Calculated properties

Task: estimate the PBEsol result for hexagonal N3RuTa2 (P-62m, No. 189).
Answer: ΔHf -0.86 eV atom⁻¹

Task: estimate the HSE06+D3(BJ) result for neutral antisite Te on the S sublattice (Te_S) (site 2 of 2) in monoclinic Mo3S3SeTe2 (Cm, No. 8) (supercell of 36 atoms).
Answer: theoretical maximum gap around the Fermi energy 1.169 eV and theoretical energy separation between the highest filled and lowest empty states 1.169 eV

Task: estimate the bond-order (force field) result for orthorhombic Cd3Se2Te (Fdd2, No. 43).
Answer: volume 29.6 A^3/atom

Task: estimate the AM05 result for monoclinic Mg3MoN4 (C2/m, No. 12).
Answer: theoretical Eg (direct) 2.284 eV

Task: estimate the r2SCAN result for the (001) surface of GdRuO4 (P21/c) (3.6 Å film) (remark: not the ground state; doubtful: it includes the strain energy of another functional's geometry).
Answer: surface formation energy 1.04 J m⁻²

Task: estimate the r2SCAN-L result for a neutral Pt vacancy (V_Pt) (next to 2 Pt, 8 Si and 4 W) in tetragonal Pt2Si4TiW (P4/mmm, No. 123) (32-atom supercell, elemental reference states) (remark: doubtful: it includes the strain energy of another functional's geometry).
Answer: defect formation enthalpy ΔHf 1.31 eV

Q: What does r2SCAN give for SbAsP6 (R3)?
A: The Hill-averaged shear modulus GH is 19.67 GPa, the Young's modulus (Voigt–Reuss–Hill average) is 50.77 GPa, the C11 is 70.21 GPa, the C12 is 33.30 GPa, the C13 is 26.77 GPa and the C33 is 54.40 GPa.

Task: estimate the r2SCAN result for a (10-11) slab of hexagonal Cu2Hf (P6/mmm, No. 191) (6.7 Å slab).
Answer: workfunction 4.00 eV

Task: estimate the r2SCAN result for a two-dimensional crystal of Hf2S4Se2Zr.
Answer: lattice parameter a 3.704 Å, b 19.24 Å and out-of-plane distance between the outermost atoms 3.038 Å

Q: What does r2SCAN give for a Fe substitutional on Ca (Fe_Ca) in davemaoite (calcium metasilicate) (Pm-3m, No. 221) (on 1 of 8 sublattice sites)?
A: The cell spin magnetic moment is 4 Bohr magnetons and the largest local spin magnetic moment μ_spin is 3.664 Bohr magnetons.

Q: What does r2SCAN give for BaSrLaFeO6 (F-43m) (remark: not the ground state)?
A: The ΔHf is -2.65 eV atom⁻¹.

Task: estimate the r2SCAN result for rhombohedral CdCl6Sn (R-3, No. 148).
Answer: ΔHf -1.16 eV atom⁻¹

Q: What does PBEsol give for monoclinic FeNi6Pt2 (C2/m, No. 12)?
A: The longitudinal acoustic velocity (polycrystalline average) is 5.356 km s⁻¹, the transverse sound velocity vt of the polycrystalline aggregate is 2.741 km s⁻¹ and the Debye temperature derived from elastic moduli is 403.3 K.

Task: estimate the HSE06 result for a (101) slab of tetragonal Ga4HfV2 (I4/mmm, No. 139) (8.0 Å slab) (remark: doubtful: it includes the strain energy of another functional's geometry).
Answer: surface formation energy 1.65 J m⁻²

Task: estimate the HSE06 result for a (11-20) slab of trigonal CHfNZr (P3m1, No. 156) (4.8 Å slab).
Answer: workfunction 3.30 eV

Task: estimate the vdW-DF3-opt1 result for a Pd substitutional on Si (Pd_Si) in tetragonal yttrium disilicide (on 1 of 20 sublattice sites) (remark: doubtful: it includes the strain energy of another functional's geometry).
Answer: ΔE_sub -2.41 eV